First-principles data

* Cs3Ce3ThSe8 [R-3m]: r2SCAN+rVV10 calculated band gap 0.92 eV
* TaNb2WTe8 [Imm2, orthorhombic]: r2SCAN+rVV10 magnitude of C_Q(Nb) 59.8 MHz, max. NQR freq. (Nb) 9.95 MHz, principal EFG component V_zz at the W site -19.5 ×10²¹ V/m², tungsten electric field gradient (EFG) asymmetry parameter 0.17
* BaAu3In [Cmcm, orthorhombic]: DFT-r2SCAN reflectance at 450 nm 55 %, reflectance at 550 nm 70 %, reflectance at 633 nm 67 %, reflectance at 650 nm 66 %
* Ca2Ag2US6 [C2/m, monoclinic]: r2SCAN+rVV10 hole effective mass m_h* at 11° from [001] 0.40 m0, m*_h,b 2.0 m0, m_h* (11° from a*) 2.1 m0